According to r2SCAN meta-GGA, TaSiC2 (No. 156) has an energy of formation of -0.11 eV per atom.
At the DFT (PBE) level, LaMnSi2 (No. 123) (remark: doubtful: it includes the strain energy of another functional's geometry) shows an energy of formation of -0.19 eV per atom.
At the rev-vdW-DF2 level, RuTaTe4 (P2/m) shows an energy of formation of -0.19 eV per atom.
According to DFT-LDA, InGa3S4 (No. 156) (remark: doubtful: it includes the strain energy of another functional's geometry) has an energy of formation of -0.72 eV per atom.
According to DFT (PBEsol), LaRu3Si2 (No. 191) has an energy of formation of -0.65 eV per atom.
According to PET-OMat-S (machine-learned potential), In8SeS4Te3 (No. 35) has an energy of formation of -0.38 eV per atom.
At the DFT-LDA level, NbGaBi (No. 9) (remark: doubtful: it includes the strain energy of another functional's geometry) shows an energy of formation of 0.00 eV per atom.
At the PBE+U level, GdCo12Si6 (R-3m) shows an energy of formation of -0.36 eV per atom.
According to PBE+D3(BJ), TiMoSe4 (P-6m2) has an energy of formation of -0.82 eV per atom.
At the PW91 level, NiTi (No. 139) (remark: doubtful: it includes the strain energy of another functional's geometry) shows an energy of formation of -0.36 eV per atom. Experimentally, NiTi (phase not stated) has a formation enthalpy of -67.8 kJ/mol, or -0.351 eV/atom.
At the DFT-LDA level, MnZn3 (P-6m2) (remark: not the ground state; doubtful) shows an energy of formation of 0.06 eV per atom.
According to DFT-LDA, Hf2Ag (No. 139) has an energy of formation of -0.14 eV per atom.
According to MACE-MPA-0 (machine-learned potential), HfGeSiO6 (P2) has an energy of formation of -2.72 eV per atom.
According to PBE+D2, SnSi11 (No. 115) (remark: doubtful: it includes the strain energy of another functional's geometry) has an energy of formation of 0.05 eV per atom.
According to DFT (PBE), GeSn5C2 (No. 160) has an energy of formation of 0.63 eV per atom.
At the r2SCAN meta-GGA level, RuAl2B6 (No. 166) shows an energy of formation of -0.01 eV per atom.